Calculated properties

We ran r²SCAN with HSE06 band edges on an iron atom occupying a gallium lattice site in luzonite Ga3AlAs4 (chemically ordered alloy) (remark: such peaks were too low in GaN; this method missed its lab check on levels) and found that its vertical emission energy for radiative electron capture by the 0 state is 0.80 eV.